compound; symmetry; method; lowest optical phonon at the zone centre (negative if imaginary) [cm⁻¹]
Co7Au; Fm-3m, No. 225; SevenNet-0 (machine-learned potential); 65.49